Relaxed structures from a DFT study of these cases:
- an As dangling bond (backed by two Ga and one As) with O in place of the As near the interface of Al2O3 on As-terminated GaAs(001)
- an As dangling bond (backed by two Ga and one As) near the interface of Al2O3 on As-terminated GaAs(001)

They can include metastable forms and reference structures, such as a clean host or a free molecule. Learned potentials proposed many of the starting structures, and made any amorphous part.

A periodic cell (Al56As55Ga48H3O79), relaxed in HSE06:
241
Lattice="11.3358 0 0 0 11.3358 0 -0.0883 -0.3394 31.3893" pbc="T T T"
As 9.633 3.487 0.001
As 3.631 3.506 0.244
As 1.1 6.511 0.239
As 7.56 7.33 0.326
As 0.859 0.372 0.388
H 0.013 5.469 0.464
As 10.244 10.038 0.582
As 5.111 10.187 0.748
O 6.567 11.29 0.868
Ga 8.615 5.305 1.351
Ga 11.097 2.472 1.607
Ga 2.643 5.242 1.695
Ga 0.03 8.086 1.775
Ga 2.864 11.004 1.821
Ga 5.307 2.844 1.854
Ga 5.85 8.109 1.881
Ga 8.167 10.917 1.901
As 7.11 4.013 2.991
As 4.177 6.703 3.045
As 9.728 1.081 3.142
As 1.266 3.798 3.135
As 9.855 6.68 3.102
As 4.183 1.158 3.242
As 1.457 9.508 3.19
As 7.063 9.47 3.476
Ga 5.621 5.328 4.499
Ga 11.245 10.97 4.511
Ga 2.709 2.521 4.645
Ga 8.399 2.547 4.557
Ga 11.258 5.278 4.55
Ga 2.825 8.075 4.604
Ga 8.552 8.03 4.701
Ga 5.594 11.016 4.677
As 1.315 1.031 5.997
As 7.034 1.113 6.025
As 4.205 3.932 5.985
As 9.831 3.91 6.012
As 1.373 6.671 5.992
As 7.013 6.68 6.033
As 9.928 9.547 6.027
As 4.173 9.554 6.033
Ga 5.596 2.509 7.431
Ga 11.255 2.467 7.419
Ga 2.794 5.31 7.45
Ga -0.005 8.118 7.428
Ga 5.621 8.152 7.437
Ga 2.744 10.968 7.446
Ga 8.469 10.984 7.415
Ga 8.427 5.287 7.468
As 4.191 1.071 8.836
As 1.357 3.875 8.843
As 9.873 6.73 8.838
As 7.049 9.57 8.845
As 9.864 1.056 8.867
As 7.013 3.884 8.884
As 4.202 6.745 8.866
As 1.366 9.532 8.876
Ga 2.782 2.475 10.281
Ga 8.44 2.47 10.294
Ga 5.623 5.339 10.288
Ga 11.272 5.3 10.263
Ga 2.789 8.144 10.31
Ga 8.465 8.142 10.271
Ga 11.272 10.942 10.28
Ga 5.636 11.011 10.261
As 1.369 1.022 11.668
As 7.059 1.053 11.735
As 4.205 3.928 11.688
As 9.819 3.934 11.7
As 1.361 6.692 11.7
As 7.066 6.728 11.717
As 9.843 9.548 11.724
As 4.219 9.601 11.678
Ga 11.231 2.439 13.005
Ga 5.668 2.557 13.094
Ga 11.241 8.075 13.104
Ga 5.67 8.213 13.067
Ga 2.814 10.998 13.136
Ga 2.783 5.302 13.155
Ga 8.429 5.321 13.236
Ga 8.467 10.968 13.209
As 1.337 3.761 14.431
As 9.932 1.082 14.542
As 4.243 1.18 14.482
As 4.279 6.805 14.488
As 1.362 9.485 14.456
As 7.018 9.532 14.62
As 7.019 3.877 14.681
As 9.885 6.723 14.666
Ga 11.208 5.032 15.905
Ga 2.818 8.168 15.907
Ga 0.093 10.965 15.909
Ga 5.645 11.128 15.912
Ga 2.778 2.488 15.985
Ga 5.477 5.306 16.019
Ga 8.521 2.424 16.091
Ga 8.524 8.221 16.133
As 1.916 6.058 16.993
As 3.674 10.202 17.153
As 9.542 10.165 17.155
As 1.844 0.602 17.4
As 3.679 4.346 17.426
As 10.121 3.583 17.51
As 7.046 6.673 17.513
As 7.023 1.018 17.557
H 5.927 2.105 17.731
H 1.46 6.327 18.409
Al 8.706 5.207 18.603
Al 10.034 9.845 19.424
Al 4.233 10.26 19.502
O 9.741 6.113 19.707
Al 6.392 7.392 19.732
O 10.896 8.337 19.964
O 5.057 8.726 20.011
O 5.303 0.284 20.103
O 8.406 10.137 20.131
O 8.194 4.339 20.167
O 2.569 10.306 20.188
Al 7.271 0.133 20.289
O 2.73 1.984 20.285
O 2.23 7.484 20.253
Al 1.482 0.568 20.434
O 5.483 3.245 20.439
Al 1.184 9.073 20.41
O 0.062 10.654 20.43
O 5.125 6.257 20.468
O 8.262 1.604 20.573
Al 4.446 1.791 20.592
O 0.265 1.961 20.627
O 0.364 4.632 20.643
Al 3.94 7.552 20.715
Al 7.253 3.07 20.827
O 2.849 4.676 20.831
Al 1.558 5.904 20.817
O 7.744 7.751 20.797
Al 9.893 4.764 20.938
Al 9.592 7.425 20.928
Al 1.537 3.264 20.964
Al 4.599 4.695 21.152
Al 9.989 1.663 21.301
Al 7.875 9.246 21.862
O 9.698 3.272 22.076
O 7.211 10.927 22.125
O 9.746 6.062 22.187
O 9.606 8.908 22.153
O 1.061 9.051 22.184
O 1.783 0.624 22.304
O 4.411 1.7 22.362
O 3.773 7.73 22.448
Al 10.933 10.126 22.397
O 10.152 0.408 22.513
O 1.341 6.37 22.531
O 7.019 2.91 22.603
O 1.485 3.446 22.91
O 4.859 4.525 22.867
Al 3.415 0.398 23.04
Al 2.083 7.919 23.029
O 4.142 10.247 22.979
O 6.688 8.532 23.172
Al 4.948 8.817 23.279
Al 8.576 3.069 23.427
Al 5.459 2.615 23.456
Al 1.355 1.801 23.591
Al 1.324 5.062 23.724
Al 7.529 0.235 23.753
Al 9.549 5.941 23.915
O 8.652 1.557 24.24
O 11.21 10.332 24.202
O 6.033 0.944 24.379
O 8.5 4.517 24.373
Al 10.058 0.416 24.55
O 2.757 1.143 24.513
O 8.767 7.402 24.466
O -0.019 1.797 24.635
Al 4.618 5.06 24.601
O 2.78 5.608 24.599
O 8.668 10.427 24.571
O 11.113 5.375 24.665
O 2.074 8.485 24.684
Al 6.755 7.678 24.823
O 4.942 8.255 24.949
O 4.981 3.329 24.964
O 6.299 5.946 25.026
Al 9.135 8.9 25.343
Al 0.795 9.524 25.407
Al 7.511 4.904 25.842
Al 3.5 9.025 25.815
Al 5.634 0.385 26.018
O 4.274 10.613 25.974
Al 2.88 0.556 26.2
O 7.586 8.535 26.263
O 10.747 8.757 26.298
Al -0.003 1.985 26.416
Al 2.76 6.053 26.386
O 1.941 10.349 26.391
O 10.312 0.523 26.526
O 4.17 5.05 26.49
Al 10.846 5.136 26.504
O 9.006 5.628 26.601
Al 4.756 3.4 26.74
O 1.726 1.87 26.834
O 4.482 1.532 26.857
O 7.005 0.086 26.958
O 10.645 3.479 26.979
O 6.574 3.851 26.976
O 1.167 5.632 26.964
O 3.195 7.703 26.978
Al 7.724 8.425 27.988
Al 11.134 8.702 28.118
Al 10.341 0.322 28.298
O 3.8 3.173 28.433
Al 8.853 5.676 28.376
O 7.448 6.759 28.492
Al 1.735 2.36 28.576
O 10.576 5.538 28.63
O 9.416 8.634 28.61
Al 6.962 0.18 28.671
O 11.223 1.782 28.727
Al 6.836 3.594 28.75
O 1.07 7.647 28.688
O 0.221 10.355 28.667
Al 4.473 1.422 28.772
Al 2.997 7.736 28.774
O 8.501 4.053 28.874
Al 1.077 5.761 28.896
O 5.179 -0.199 29.04
O 6.27 1.954 29.024
Al 10.573 3.556 29.049
O 8.808 0.034 29.143
O 2.684 0.905 29.083
O 1.092 3.91 29.135
O 2.938 5.923 29.081
O 7.111 9.547 29.226
O 4.874 7.804 29.295
O 5.689 4.882 29.416
O 2.996 9.447 29.427
Al 3.931 4.517 29.629
Al 1.778 10.752 29.574
Al 6.14 6.591 29.749
Al 4.84 9.563 29.752
Al 8.797 9.738 29.962

A periodic cell (Al56As55Ga48H3O79, charge -1, net moment 1 μB), relaxed in HSE06:
241
Lattice="11.3358 0 0 0 11.3358 0 -0.0883 -0.3394 31.3893" pbc="T T T"
As 9.657 3.495 0.001
As 3.897 3.413 0.242
As 1.156 6.482 0.245
As 7.527 7.287 0.319
As 0.803 0.377 0.373
H 0.077 5.431 0.479
As 10.203 10.105 0.625
As 4.449 9.728 0.779
O 6.957 0.956 0.989
Ga 8.557 5.249 1.375
Ga 5.816 2.282 1.589
Ga 11.156 2.507 1.59
Ga 2.796 5.149 1.617
Ga 11.326 8.068 1.742
Ga 8.229 0.017 1.903
Ga 5.832 8.065 1.878
Ga 2.633 10.917 1.895
As 7.096 3.911 2.982
As 4.18 1.078 3.114
As 1.339 3.818 3.092
As 4.218 6.634 3.071
As 9.826 6.662 3.07
As 9.894 1.166 3.249
As 1.34 9.428 3.278
As 7.094 9.624 3.267
Ga 2.774 2.471 4.549
Ga 5.652 5.24 4.476
Ga 11.281 5.28 4.499
Ga 8.441 2.59 4.571
Ga 2.849 8.032 4.59
Ga 8.5 8.111 4.57
Ga 5.566 10.996 4.587
Ga 11.257 10.953 4.6
As 1.377 1.037 5.992
As 7.031 1.093 5.971
As 4.216 3.882 5.966
As 9.88 3.932 6.02
As 1.378 6.654 5.983
As 7.028 6.695 5.957
As 4.199 9.534 6.006
As 9.876 9.53 6.027
Ga 5.621 2.482 7.402
Ga 11.291 2.462 7.402
Ga 2.804 5.276 7.418
Ga 8.451 5.329 7.422
Ga -0.013 8.11 7.399
Ga 5.637 8.127 7.399
Ga 2.785 10.958 7.425
Ga 8.439 10.984 7.396
As 9.871 1.05 8.837
As 4.219 1.059 8.834
As 1.375 3.865 8.846
As 7.035 3.894 8.839
As 4.212 6.726 8.837
As 9.886 6.733 8.84
As 1.375 9.527 8.844
As 7.044 9.554 8.837
Ga 11.281 10.938 10.249
Ga 2.803 2.463 10.27
Ga 8.454 2.477 10.257
Ga 5.638 5.328 10.258
Ga 11.284 5.294 10.252
Ga 2.797 8.133 10.275
Ga 8.472 8.145 10.261
Ga 5.647 10.997 10.257
As 1.376 1.013 11.654
As 7.077 1.055 11.716
As 4.223 3.923 11.678
As 9.828 3.928 11.689
As 1.373 6.691 11.689
As 7.073 6.721 11.704
As 4.221 9.587 11.667
As 9.856 9.55 11.714
Ga 11.24 2.432 12.992
Ga 5.683 2.551 13.081
Ga 2.795 5.299 13.14
Ga 11.251 8.073 13.091
Ga 5.678 8.205 13.055
Ga 2.82 10.988 13.121
Ga 8.438 5.318 13.221
Ga 8.48 10.973 13.194
As 1.344 3.76 14.421
As 9.942 1.082 14.541
As 4.252 1.173 14.469
As 4.288 6.801 14.485
As 1.368 9.483 14.456
As 7.026 9.532 14.609
As 7.029 3.876 14.675
As 9.892 6.722 14.658
Ga 11.217 5.032 15.897
Ga 2.827 8.167 15.903
Ga 0.1 10.965 15.908
Ga 5.654 11.127 15.905
Ga 2.788 2.484 15.97
Ga 5.485 5.302 16.015
Ga 8.528 2.426 16.088
Ga 8.529 8.222 16.126
As 1.926 6.055 16.989
As 3.683 10.202 17.156
As 9.55 10.162 17.158
As 1.855 0.604 17.395
As 3.686 4.339 17.419
As 10.123 3.592 17.511
As 7.048 6.676 17.519
As 7.029 1.019 17.555
H 5.932 2.106 17.724
H 1.474 6.321 18.407
Al 8.705 5.209 18.614
Al 10.03 9.849 19.432
Al 4.23 10.263 19.509
O 9.737 6.115 19.722
Al 6.388 7.393 19.739
O 10.889 8.34 19.974
O 5.051 8.726 20.016
O 5.303 0.287 20.111
O 8.402 10.141 20.139
O 8.19 4.341 20.178
O 2.565 10.309 20.195
Al 7.268 0.135 20.306
O 2.728 1.986 20.304
O 2.224 7.484 20.261
Al 1.178 9.076 20.419
O 0.061 10.658 20.434
Al 1.479 0.572 20.456
O 5.48 3.247 20.453
O 5.12 6.258 20.477
O 8.256 1.608 20.581
Al 4.444 1.792 20.609
O 0.262 1.965 20.639
O 0.359 4.634 20.66
Al 3.934 7.554 20.724
Al 7.25 3.073 20.845
O 2.846 4.678 20.845
Al 1.554 5.905 20.835
O 7.738 7.756 20.806
Al 9.587 7.429 20.942
Al 1.533 3.266 20.988
Al 9.887 4.769 20.957
Al 4.596 4.697 21.17
Al 9.985 1.668 21.314
Al 7.869 9.247 21.879
O 9.69 3.276 22.087
O 7.211 10.932 22.139
O 9.737 6.068 22.204
O 9.601 8.912 22.162
O 1.053 9.054 22.19
O 1.78 0.631 22.323
O 4.415 1.695 22.378
Al 10.926 10.131 22.413
O 10.142 0.41 22.516
O 1.336 6.373 22.546
O 3.766 7.733 22.456
O 7.016 2.905 22.62
O 1.48 3.45 22.928
O 4.861 4.529 22.881
Al 2.076 7.923 23.04
O 4.146 10.251 22.963
Al 3.412 0.397 23.058
O 6.682 8.536 23.18
Al 4.942 8.821 23.29
Al 8.575 3.072 23.445
Al 5.461 2.601 23.481
Al 1.357 1.806 23.621
Al 1.314 5.07 23.749
Al 7.53 0.234 23.773
Al 9.54 5.95 23.936
O 11.212 10.347 24.208
O 8.651 1.558 24.253
O 6.038 0.938 24.414
O 8.491 4.524 24.381
O 2.762 1.141 24.529
O 8.753 7.414 24.475
Al 10.059 0.424 24.58
Al 4.612 5.055 24.618
O 2.775 5.61 24.611
O 8.667 10.429 24.588
O -0.022 1.807 24.653
O 11.104 5.393 24.681
O 2.07 8.505 24.685
Al 6.746 7.684 24.843
O 4.954 3.316 24.974
O 6.292 5.95 25.032
O 4.937 8.264 24.956
Al 9.121 8.901 25.37
Al 0.79 9.537 25.416
Al 3.491 9.028 25.828
Al 7.504 4.911 25.855
O 4.268 10.613 25.985
Al 5.63 0.379 26.06
Al 2.882 0.567 26.228
O 7.574 8.545 26.282
O 10.741 8.762 26.298
Al 2.759 6.039 26.407
O 1.932 10.364 26.397
O 10.3 0.528 26.521
Al -0.009 1.998 26.45
O 4.175 5.046 26.491
Al 10.835 5.157 26.538
O 8.987 5.649 26.605
O 1.732 1.901 26.821
Al 4.745 3.388 26.756
O 4.481 1.522 26.895
O 6.971 0.044 27.026
O 10.616 3.494 26.974
O 6.571 3.838 26.965
O 1.167 5.626 26.973
O 3.183 7.695 26.966
Al 7.703 8.466 28.018
Al 11.125 8.705 28.122
Al 10.327 0.336 28.295
O 3.745 3.183 28.421
Al 8.837 5.706 28.386
O 7.434 6.792 28.494
Al 1.776 2.405 28.562
O 10.568 5.563 28.606
O 9.412 8.65 28.612
Al 6.945 0.184 28.744
O 11.226 1.795 28.68
Al 6.83 3.611 28.749
O 1.059 7.648 28.684
O 0.195 10.365 28.658
Al 2.986 7.741 28.759
Al 4.457 1.446 28.859
O 8.489 4.081 28.879
Al 1.072 5.771 28.926
O 6.259 1.976 29.022
O 2.661 0.912 29.07
Al 10.566 3.562 29.053
O 1.075 3.922 29.135
O 2.942 5.925 29.074
O 5.17 -0.174 29.185
O 8.812 0.065 29.153
O 4.862 7.845 29.268
O 2.945 9.477 29.32
O 7.134 9.578 29.283
O 5.671 4.905 29.354
Al 1.744 10.774 29.558
Al 3.931 4.506 29.654
Al 6.109 6.608 29.735
Al 4.729 9.579 29.815
Al 8.829 9.768 29.972

A periodic cell (Al56As55Ga48H3O79, charge +2), relaxed in HSE06:
241
Lattice="11.3358 0 0 0 11.3358 0 -0.0883 -0.3394 31.3893" pbc="T T T"
As 3.568 3.557 0.221
As 1.114 6.532 0.269
As 7.58 7.152 0.35
As 0.922 0.333 0.404
H 0.015 5.484 0.425
As 10.346 9.998 0.518
Ga 8.603 5.112 1.356
As 4.771 9.557 1.407
Ga 11.144 2.441 1.613
Ga 2.551 5.189 1.738
Ga 5.688 7.353 1.727
Ga 11.325 7.998 1.834
Ga 5.164 2.916 1.872
Ga 8.685 10.84 2.122
Ga 2.624 10.939 2.086
As 7.04 3.931 3.03
As 9.734 6.621 3.074
As 6.72 9.701 3.078
As 4.046 1.2 3.243
As 1.176 3.8 3.19
As 9.876 1.153 3.327
As 4.056 6.484 3.253
As 1.279 9.415 3.364
Ga 8.313 2.518 4.639
Ga 5.557 5.159 4.647
Ga 11.151 5.279 4.603
Ga 8.335 7.969 4.574
Ga 2.589 2.516 4.708
Ga 2.762 8.049 4.719
Ga 11.201 10.924 4.722
Ga 5.476 11.127 4.685
As 1.286 6.634 6.042
As 6.896 6.674 6.036
As 9.69 9.492 5.987
As 4.139 9.571 6.04
As 1.271 1.017 6.106
As 6.955 1.093 6.08
As 4.1 3.841 6.094
As 9.754 3.899 6.054
Ga 11.186 8.086 7.426
Ga 5.517 2.462 7.527
Ga 11.174 2.457 7.491
Ga 2.704 5.28 7.526
Ga 8.363 5.3 7.497
Ga 5.536 8.152 7.484
Ga 2.709 10.946 7.519
Ga 8.354 10.948 7.48
As 4.133 1.031 8.916
As 9.777 1.027 8.889
As 1.279 3.849 8.902
As 6.942 3.889 8.898
As 4.122 6.735 8.887
As 9.794 6.712 8.878
As 1.257 9.506 8.854
As 6.962 9.54 8.901
Ga 2.718 2.455 10.34
Ga 8.368 2.465 10.32
Ga 5.555 5.335 10.32
Ga 11.204 5.286 10.315
Ga 2.692 8.131 10.325
Ga 8.396 8.125 10.325
Ga 11.205 10.925 10.304
Ga 5.572 10.982 10.341
As 1.302 0.996 11.692
As 4.148 3.919 11.709
As 9.749 3.917 11.721
As 1.3 6.679 11.724
As 6.999 6.71 11.746
As 9.788 9.535 11.745
As 4.132 9.571 11.702
As 7.004 1.044 11.762
Ga 11.174 2.429 13.024
Ga 5.615 2.552 13.12
Ga 11.189 8.065 13.13
Ga 5.602 8.198 13.094
Ga 2.734 5.295 13.183
Ga 2.754 10.982 13.17
Ga 8.421 10.962 13.234
Ga 8.369 5.307 13.267
As 1.294 3.746 14.434
As 4.192 1.17 14.491
As 4.227 6.79 14.512
As 1.314 9.466 14.479
As 9.889 1.071 14.554
As 6.971 9.52 14.622
As 6.969 3.864 14.7
As 9.84 6.707 14.672
Ga 11.172 5.019 15.908
Ga 2.774 8.158 15.937
Ga 0.051 10.954 15.921
Ga 5.609 11.122 15.912
Ga 2.736 2.482 15.998
Ga 5.436 5.297 16.041
Ga 8.485 2.416 16.101
Ga 8.488 8.211 16.134
As 1.868 6.047 17.006
As 3.647 10.195 17.15
As 9.494 10.162 17.146
As 1.811 0.589 17.402
As 3.634 4.338 17.436
As 10.101 3.561 17.506
As 7.031 6.664 17.498
As 6.995 1.01 17.551
H 5.898 2.096 17.731
H 1.389 6.305 18.418
Al 8.709 5.215 18.581
Al 10.06 9.855 19.403
Al 4.262 10.269 19.487
O 9.765 6.126 19.66
Al 6.423 7.406 19.716
O 10.934 8.348 19.932
O 5.094 8.742 19.994
O 5.327 0.292 20.088
O 8.438 10.154 20.12
O 2.762 1.999 20.242
O 8.215 4.361 20.15
O 2.271 7.505 20.221
O 2.6 10.32 20.17
Al 7.294 0.144 20.272
Al 1.512 0.582 20.388
O 5.514 3.259 20.411
O 5.16 6.271 20.446
Al 1.222 9.085 20.383
O 0.088 10.665 20.408
O 8.288 1.617 20.546
Al 4.475 1.807 20.558
O 0.298 1.976 20.594
O 0.399 4.65 20.602
Al 3.977 7.565 20.691
Al 7.282 3.084 20.8
O 2.884 4.694 20.795
Al 1.594 5.923 20.771
O 7.781 7.767 20.77
Al 1.574 3.281 20.911
Al 9.927 4.776 20.892
Al 9.627 7.437 20.886
Al 4.632 4.709 21.12
Al 10.021 1.679 21.265
Al 7.919 9.263 21.833
O 9.736 3.289 22.041
O 9.789 6.077 22.141
O 9.648 8.92 22.129
O 7.242 10.939 22.107
O 1.101 9.066 22.159
O 1.822 0.632 22.262
O 4.441 1.718 22.331
O 3.82 7.742 22.427
Al 10.974 10.142 22.355
O 10.189 0.427 22.487
O 1.389 6.389 22.492
O 7.054 2.935 22.578
O 4.892 4.543 22.839
O 1.537 3.461 22.863
Al 3.452 0.405 22.999
Al 2.129 7.938 22.997
O 4.176 10.253 22.992
O 6.74 8.542 23.156
Al 4.999 8.825 23.255
Al 5.491 2.637 23.419
Al 8.615 3.089 23.389
Al 1.4 1.818 23.53
Al 7.568 0.257 23.725
Al 1.383 5.074 23.663
Al 9.598 5.957 23.859
O 8.693 1.58 24.213
O 11.256 10.354 24.169
O 6.068 0.97 24.339
O 8.56 4.534 24.352
Al 10.103 0.441 24.483
O 2.788 1.155 24.475
O 8.825 7.407 24.453
O 8.716 10.45 24.547
O 0.027 1.831 24.579
Al 4.662 5.082 24.565
O 11.165 5.376 24.61
O 2.821 5.624 24.572
O 2.125 8.495 24.664
Al 6.807 7.691 24.8
O 5.027 3.356 24.935
O 4.995 8.262 24.931
O 6.349 5.959 25.014
Al 9.191 8.921 25.301
Al 0.849 9.549 25.365
Al 7.568 4.917 25.81
Al 3.558 9.034 25.782
O 4.313 10.631 25.949
Al 5.675 0.403 25.966
Al 2.92 0.563 26.15
Al 0.072 2.016 26.34
Al 2.795 6.085 26.342
O 7.654 8.54 26.251
O 10.804 8.786 26.272
Al 10.898 5.132 26.412
O 1.975 10.365 26.383
O 10.392 0.567 26.503
O 4.193 5.065 26.481
O 9.078 5.619 26.603
Al 4.8 3.42 26.699
O 4.53 1.556 26.818
O 1.781 1.881 26.814
O 7.069 0.121 26.882
O 1.187 5.68 26.938
O 10.736 3.495 26.976
O 6.622 3.871 26.952
O 3.249 7.724 26.971
Al 7.811 8.427 27.968
Al 11.212 8.735 28.069
Al 10.432 0.381 28.258
O 3.829 3.169 28.423
Al 8.924 5.652 28.373
Al 1.815 2.386 28.549
O 7.542 6.772 28.524
Al 7.02 0.202 28.585
O 9.505 8.658 28.6
Al 4.528 1.413 28.705
Al 6.88 3.593 28.713
O 10.626 5.525 28.721
O 1.125 7.676 28.686
O 0.278 10.384 28.679
O -0.025 1.809 28.772
Al 1.121 5.787 28.842
Al 3.059 7.764 28.766
O 5.243 -0.209 28.93
O 8.545 4.04 28.885
O 6.315 1.954 29.002
Al 10.666 3.573 29.027
O 8.884 0.1 29.086
O 2.747 0.918 29.083
O 1.178 3.942 29.124
O 2.976 5.959 29.087
O 7.218 9.578 29.196
O 4.954 7.833 29.319
O 5.715 4.879 29.383
O 3.075 9.462 29.459
Al 1.857 10.762 29.537
Al 3.951 4.535 29.586
Al 6.183 6.577 29.704
Al 4.932 9.603 29.74
Al 8.899 9.822 29.863
As 9.579 3.03 31.377
O 5.306 10.013 31.384

A periodic cell (Al56As55Ga48H3O79), relaxed in HSE06:
241
Lattice="11.3358 0 0 0 11.3358 0 -0.0883 -0.3394 31.3893" pbc="T T T"
As 9.619 3.425 0.007
As 3.593 3.535 0.223
As 1.121 6.482 0.28
As 0.893 0.319 0.407
As 7.487 7.298 0.371
H 0.046 5.422 0.499
As 10.355 9.973 0.507
As 3.936 9.067 0.681
Ga 8.532 5.236 1.331
Ga 11.166 2.434 1.561
Ga 2.654 5.223 1.749
Ga 0.001 7.959 1.846
Ga 5.195 2.812 1.861
Ga 5.675 7.958 1.883
Ga 2.656 10.687 1.933
Ga 8.771 10.719 2.221
As 7.053 3.908 3.006
As 4.107 0.989 3.117
As 1.261 3.756 3.145
As 9.761 6.586 3.11
As 4.165 6.543 3.218
As 9.928 1.135 3.312
As 6.985 9.514 3.273
As 1.26 9.38 3.389
Ga 2.704 2.397 4.588
Ga 8.341 2.483 4.6
Ga 5.596 5.17 4.605
Ga 11.212 5.213 4.561
Ga 8.435 8.025 4.62
Ga 5.563 10.996 4.623
Ga 2.786 7.975 4.676
Ga 11.233 10.899 4.735
As 6.988 1.036 6.045
As 4.153 3.785 6.028
As 9.796 3.852 6.035
As 1.315 6.585 6.04
As 6.98 6.641 6.03
As 4.173 9.506 6.017
As 1.348 0.991 6.077
As 9.802 9.461 6.079
Ga 5.587 8.098 7.447
Ga 5.568 2.425 7.478
Ga 11.231 2.42 7.451
Ga 2.752 5.215 7.469
Ga 8.41 5.264 7.475
Ga 11.27 8.05 7.452
Ga 2.77 10.904 7.484
Ga 8.398 10.918 7.468
As 4.182 1.002 8.898
As 9.829 1 8.879
As 1.323 3.814 8.889
As 6.99 3.844 8.884
As 4.166 6.681 8.862
As 9.84 6.675 8.882
As 1.337 9.476 8.87
As 6.994 9.505 8.891
Ga 2.761 2.419 10.315
Ga 8.417 2.433 10.302
Ga 5.599 5.294 10.293
Ga 11.248 5.252 10.299
Ga 2.758 8.087 10.31
Ga 8.434 8.095 10.305
Ga 11.253 10.893 10.286
Ga 5.613 10.95 10.321
As 1.342 0.969 11.689
As 4.186 3.888 11.702
As 9.79 3.889 11.72
As 1.341 6.651 11.72
As 7.034 6.679 11.738
As 4.179 9.539 11.703
As 9.825 9.508 11.739
As 7.046 1.016 11.754
Ga 11.212 2.401 13.018
Ga 5.653 2.523 13.108
Ga 11.225 8.039 13.12
Ga 5.644 8.168 13.089
Ga 2.769 5.266 13.171
Ga 8.457 10.938 13.223
Ga 2.79 10.95 13.158
Ga 8.407 5.283 13.253
As 1.322 3.727 14.439
As 4.225 1.143 14.487
As 4.256 6.767 14.513
As 1.341 9.445 14.483
As 9.919 1.052 14.557
As 7.002 9.5 14.622
As 7.001 3.845 14.697
As 9.869 6.688 14.675
Ga 11.2 5.002 15.913
Ga 2.804 8.137 15.937
Ga 0.077 10.938 15.921
Ga 5.635 11.099 15.914
Ga 2.767 2.457 15.989
Ga 5.464 5.275 16.037
Ga 8.511 2.402 16.1
Ga 8.51 8.194 16.134
As 1.907 6.02 17.016
As 9.519 10.143 17.152
As 3.665 10.182 17.162
As 1.832 0.579 17.402
As 3.67 4.305 17.438
As 10.104 3.568 17.521
As 7.031 6.666 17.512
As 7.016 0.995 17.556
H 5.92 2.084 17.728
H 1.435 6.27 18.433
Al 8.705 5.221 18.597
Al 10.043 9.863 19.419
Al 4.245 10.283 19.505
O 9.748 6.137 19.686
Al 6.404 7.415 19.727
O 10.913 8.356 19.953
O 5.077 8.753 20.01
O 5.31 0.312 20.096
O 8.418 10.165 20.127
O 8.2 4.371 20.165
O 2.249 7.516 20.236
O 2.582 10.332 20.184
Al 7.28 0.158 20.285
O 2.739 2.011 20.261
Al 1.493 0.593 20.418
O 5.496 3.276 20.422
Al 1.199 9.098 20.399
O 0.072 10.677 20.415
O 5.135 6.284 20.456
O 8.268 1.633 20.559
Al 4.455 1.825 20.573
O 0.276 1.987 20.612
O 0.375 4.66 20.624
Al 3.955 7.583 20.71
Al 7.263 3.099 20.819
O 2.861 4.704 20.809
Al 1.571 5.934 20.791
O 7.759 7.778 20.786
Al 1.55 3.292 20.941
Al 9.906 4.791 20.924
Al 9.605 7.449 20.912
Al 4.609 4.723 21.136
Al 10 1.693 21.287
Al 7.891 9.275 21.853
O 9.713 3.302 22.062
O 9.622 8.934 22.138
O 7.227 10.957 22.117
O 9.763 6.091 22.17
O 1.074 9.078 22.172
O 1.802 0.652 22.285
O 4.419 1.748 22.343
O 3.79 7.763 22.442
Al 10.947 10.153 22.382
O 10.166 0.437 22.496
O 1.358 6.4 22.507
O 7.034 2.955 22.592
O 1.504 3.478 22.884
O 4.87 4.568 22.851
O 4.174 10.288 22.941
Al 3.437 0.433 23.019
Al 2.098 7.948 23.017
O 6.706 8.565 23.164
Al 4.964 8.855 23.271
Al 5.475 2.652 23.441
Al 8.592 3.108 23.416
Al 1.376 1.835 23.563
Al 7.544 0.27 23.744
Al 1.345 5.093 23.698
Al 9.572 5.979 23.897
O 8.67 1.592 24.223
O 11.223 10.364 24.185
O 6.041 0.988 24.343
O 8.525 4.556 24.365
Al 10.077 0.452 24.529
O 2.779 1.187 24.488
O 8.797 7.439 24.458
O 0.002 1.836 24.606
Al 4.639 5.106 24.583
O 11.136 5.405 24.643
O 2.792 5.645 24.58
O 8.689 10.461 24.556
O 2.094 8.527 24.665
Al 6.77 7.724 24.819
O 5.021 3.381 24.949
O 4.961 8.303 24.943
O 6.324 5.992 25.015
Al 9.162 8.938 25.332
Al 0.818 9.564 25.387
Al 7.538 4.953 25.831
Al 3.514 9.07 25.815
O 4.298 10.662 25.946
Al 5.653 0.441 25.989
Al 2.905 0.602 26.174
O 7.615 8.571 26.259
O 10.776 8.798 26.29
Al 0.03 2.031 26.383
Al 2.77 6.095 26.366
O 1.962 10.4 26.36
O 10.35 0.568 26.505
O 4.184 5.097 26.467
Al 10.869 5.164 26.477
O 9.041 5.664 26.602
Al 4.784 3.456 26.722
O 4.503 1.594 26.819
O 1.753 1.915 26.817
O 7.075 0.188 26.87
O 10.674 3.513 26.966
O 6.6 3.908 26.967
O 1.176 5.676 26.955
O 3.188 7.735 26.954
Al 7.757 8.451 27.983
Al 11.173 8.741 28.107
Al 10.388 0.375 28.272
O 3.83 3.222 28.418
Al 8.89 5.701 28.381
O 7.502 6.794 28.512
Al 7.01 0.252 28.581
Al 1.767 2.41 28.561
O 9.455 8.681 28.605
Al 4.505 1.47 28.728
O -0.071 1.824 28.729
Al 6.859 3.647 28.739
O 10.603 5.56 28.666
O 1.09 7.682 28.707
O 0.249 10.4 28.659
Al 3.046 7.786 28.77
O 5.238 -0.142 28.873
O 8.531 4.079 28.878
Al 1.104 5.804 28.886
O 6.305 2.005 29.006
O 8.849 0.103 29.108
O 2.72 0.966 29.079
Al 10.602 3.589 29.059
O 1.123 3.953 29.133
O 2.963 5.967 29.072
O 4.952 7.873 29.157
O 3.052 9.548 29.207
O 7.163 9.617 29.185
O 5.704 4.926 29.398
Al 1.834 10.792 29.526
Al 3.951 4.563 29.623
Al 4.89 9.643 29.617
Al 6.145 6.644 29.725
Al 8.832 9.814 29.912
O 4.996 9.914 31.297
